First-principles data

Task: estimate the r²SCAN+rVV10 result for tetragonal AuBr2ClRb (I4/mmm).
Answer: calculated minimum direct band gap 0.34 eV and calculated band gap with SOC 0.26 eV

Task: estimate the r²SCAN+rVV10 result for orthorhombic GeSe5SnSr2 (Cmc21).
Answer: average Bader volume of Sr 19.3 Å³, average Bader volume of Sn 22.9 Å³, average Bader volume of Ge 16.5 Å³ and average Bader volume of Se 33.5 Å³

Q: What does r²SCAN give for tetragonal Al5HfRh2 (I4/mmm)?
A: The formation energy from the elements is -0.78 eV atom⁻¹.

Task: estimate the r²SCAN result for tetragonal Au4GaLa2Zn3 (P-4m2).
Answer: magnitude of e²qQ/h at the Ga site 8.02 MHz and highest Ga NQR frequency 4.01 MHz

Task: estimate the r²SCAN result for orthorhombic NPdTi3 (Imma).
Answer: PDOS(E_F) of titanium 3d orbitals per eV per atom of Ti 0.80, PDOS(E_F) of palladium 4d orbitals per eV per atom of Pd 0.22 and PDOS(E_F) of nitrogen 2p orbitals per eV per atom of N 0.031

Task: estimate the r²SCAN result for Y4NiPd3 (Pm).
Answer: worst-axis resistivity scaling figure of merit ρ_0 × λ 22.8 ×10⁻¹⁶ Ω m²

Q: What does r²SCAN give for orthorhombic CoFeIr4 (Cmc21)?
A: The formation energy from the elements is -0.01 eV atom⁻¹.

Q: What does r²SCAN+rVV10 give for orthorhombic FrLuMnSe3 (Cmcm)?
A: The electron effective mass for density of states calculations is 5.0 m_e, the conduction band effective density of states N_c at room temperature is 2.8e+20 per cm³, the energy separation to the next conduction band of the same spin is 0.01 eV, the hole effective mass m_p* is 3.6 m_e, the m_dh* is 6.1 m_e and the N_v at room temperature is 3.8e+20 per cm³.

Task: estimate the r²SCAN result for tetragonal MgSc3Zr2 (P4/mmm).
Answer: calculated energy gap 0.00 eV

Task: estimate the r²SCAN result for monoclinic Al3GaPt2Sc2 (Cm).
Answer: CIELAB lightness L* 78, redness (a*) 0.00, CIELAB b* 6 and CIE 1976 a,b chroma 6

Q: What does r²SCAN give for trigonal GeSb6Zr10 (P-31m)?
A: The density of states at the Fermi level with spin-orbit coupling is 0.55 per eV per atom.

Task: estimate the r²SCAN result for LaYBiO2 (I4mm).
Answer: formation energy from the elements -2.92 eV atom⁻¹